Crystal & Symmetry & Case & Method & Remark & Result \\
\hline
Zr2InN & P63/mmc & - & OFR2 & - & density of states N(E) averaged over approximately E$_{F}$ ± 0.2 eV 0.407 states/eV per atom \\
IrNiIn4 & P4/mmm & on the lattice of IrNiSn4 & LDA & - & density of states N(E) averaged over approximately E$_{F}$ ± 0.2 eV 0.478 states/eV per atom \\
YCoAl$_{5}$ intermetallic & #123 & under uniaxial strain of +2% in the [100] direction & HSE06 & - & density of states N(E) averaged over approximately E$_{F}$ ± 0.2 eV 0.227 states/eV per atom; strain energy 4.312 meV per atom; uniaxial stress (tension positive) 4.011 GPa \\
MoGaO4 & Cmmm & - & r2SCAN & - & density of states N(E) averaged over approximately E$_{F}$ ± 0.2 eV 0.207 states/eV per atom \\
Ta$_{2}$NbRu intermetallic & #123 & biaxially strained by -2.25% in the (100) plane, cell otherwise fixed & PBEsol & - & density of states N(E) averaged over approximately E$_{F}$ ± 0.2 eV 0.494 states/eV per atom; ⟨v$_{F}$⟩ 5.753 10⁵ m/s; strain energy 28.76 meV per atom; mean in-plane stress (negative in compression) -13.39 GPa \\
C1 O1 Zr2 & #160 & - & r2SCAN & - & density of states N(E) averaged over approximately E$_{F}$ ± 0.2 eV 0.136 states/eV per atom; direction-averaged Drude plasma frequency 2.062 eV; intraband plasma frequency ω$_{p}$ (E ∥ ab) 2.218 eV; intraband plasma frequency ω$_{p}$ (E ∥ c) 1.709 eV; ⟨ρλ⟩ (orientational average) 45.89 10⁻¹⁶ Ω m²; resistivity–mean free path product in the basal plane 38.99 10⁻¹⁶ Ω m² \\
Ta$_{2}$Nb$_{7}$ intermetallic & #12 & +2% biaxial strain parallel to (100) & LDA & - & density of states N(E) averaged over approximately E$_{F}$ ± 0.2 eV 1.456 states/eV per atom \\
dhcp Pd & P63/mmc & - & r²SCAN+rVV10 & - & density of states N(E) averaged over approximately E$_{F}$ ± 0.2 eV 2.110 states/eV per atom; ⟨v$_{F}$⟩ 2.422 10⁵ m/s \\
CoPtNiSi3 & R3m & - & HSE06 & - & density of states N(E) averaged over approximately E$_{F}$ ± 0.2 eV 0.367 states/eV per atom \\
SnHgSeTe & Pmc21 & - & optB86b-vdW & - & density of states N(E) averaged over approximately E$_{F}$ ± 0.2 eV 0.286 states/eV per atom \\
MnP-type PtGe & Pnma & -1.5% biaxial strain in the (100) plane & LDA & - & density of states N(E) averaged over approximately E$_{F}$ ± 0.2 eV 0.247 states/eV per atom \\
Mg4In3Ga & P4/mmm & - & HSE06 & - & density of states N(E) averaged over approximately E$_{F}$ ± 0.2 eV 0.362 states/eV per atom \\
TiV$_{2}$Mn$_{3}$ intermetallic & #123 & - & PBEsol+SOC & doubtful & density of states N(E) averaged over approximately E$_{F}$ ± 0.2 eV 0.460 states/eV per atom; largest atomic spin magnetic moment 1.127 Bohr magnetons; magnitude of the largest atomic orbital magnetic moment 0.013 Bohr magnetons \\
NiAs-type IrSn & P63/mmc & - & optB88-vdW & - & density of states N(E) averaged over approximately E$_{F}$ ± 0.2 eV 0.423 states/eV per atom; ⟨v$_{F}$⟩ 7.188 10⁵ m/s \\
TiW$_{2}$Ru$_{5}$Al$_{2}$ intermetallic & #123 & - & r2SCAN & - & density of states N(E) averaged over approximately E$_{F}$ ± 0.2 eV 0.570 states/eV per atom \\
TaAu & P4/mmm & - & LDA & - & density of states N(E) averaged over approximately E$_{F}$ ± 0.2 eV 0.702 states/eV per atom; ⟨v$_{F}$⟩ 6.124 10⁵ m/s \\
ordered Sn$_{0.125}$Ge$_{0.625}$Si$_{0.25}$ & #35 & +4.5% biaxial strain parallel to (001) & vdW-DF2 & - & density of states N(E) averaged over approximately E$_{F}$ ± 0.2 eV 0.091 states/eV per atom; strain energy 26.16 meV per atom; mean in-plane stress (negative in compression) 3.323 GPa \\
Al4 N3 P1 & #156 & at 12 gigapascals & r²SCAN+rVV10 & - & density of states N(E) averaged over approximately E$_{F}$ ± 0.2 eV 0.043 states/eV per atom \\
HfTiZnIn intermetallic & #99 & - & r2SCAN & - & density of states N(E) averaged over approximately E$_{F}$ ± 0.2 eV 0.945 states/eV per atom; ⟨v$_{F}$⟩ 2.647 10⁵ m/s \\
IrPdO$_{4}$ (iridium palladium oxide) & #65 & +0.75% biaxial strain parallel to (001) & HSE06 & - & density of states N(E) averaged over approximately E$_{F}$ ± 0.2 eV 0.117 states/eV per atom; spin polarisation in the vicinity of the Fermi level -23.94 %; largest atomic spin magnetic moment 0.594 Bohr magnetons; strain energy 1.537 meV per atom; mean in-plane stress (negative in compression) 3.093 GPa \\
SnPt$_{2}$Se$_{6}$ (tin platinum selenide) & #164 & at 8 gigapascals & r²SCAN+rVV10 & - & density of states N(E) averaged over approximately E$_{F}$ ± 0.2 eV 0.174 states/eV per atom \\
MgLu$_{2}$N (magnesium lutetium nitride) & #194 & - & HSE06 & doubtful: the k-mesh, or the interpolation on it, may be too coarse & density of states N(E) averaged over approximately E$_{F}$ ± 0.2 eV 0.703 states/eV per atom \\
Zr$_{2}$Ir intermetallic & #140 & [100], [001] shear strain component = +4.5% & OFR2 & - & density of states N(E) averaged over approximately E$_{F}$ ± 0.2 eV 1.134 states/eV per atom; strain energy 4.592 meV per atom; tangential stress 1.618 GPa \\
HfAgGa intermetallic & #187 & - & r2SCAN & - & density of states N(E) averaged over approximately E$_{F}$ ± 0.2 eV 0.475 states/eV per atom; ⟨v$_{F}$⟩ 5.093 10⁵ m/s; direction-averaged Drude plasma frequency 4.453 eV; intraband plasma frequency ω$_{p}$ (E ∥ ab) 3.782 eV; intraband plasma frequency ω$_{p}$ (E ∥ c) 5.557 eV; ⟨ρλ⟩ (orientational average) 13.95 10⁻¹⁶ Ω m² \\